[DFT-r2SCAN] PtSn2 (space group P21/c): average Bader volume of Pt = 24.3 Å^3, average Bader volume of Sn = 22.7 Å^3
[DFT-r2SCAN] orthorhombic AcNiSn₂ (space group Cmcm): formation energy per atom = -0.7 eV per atom
[r²SCAN+rVV10] triclinic I₂Se₂Th (space group P-1): energy above the convex hull = 0.0 meV/atom, E_coh per atom = 4.27 eV per atom, volumetric mass density = 5.75 g cm⁻³, formation energy with SOC = -1.328 eV per atom
[DFT-r2SCAN] hexagonal Al₃Y₂Zn (space group P6₃/mmc): electron occupation of the 4d subshell per yttrium atom = 2.3, Y 4d-band center vs. EF (occupied states) = -1.87 eV, electron occupation of the 3d subshell per zinc atom = 9.9, Zn 3d-band center vs. EF (occupied states) = -7.46 eV, electron occupation of the 3p subshell per aluminum atom = 2.4, Al 3p-band center vs. EF (occupied states) = -3.04 eV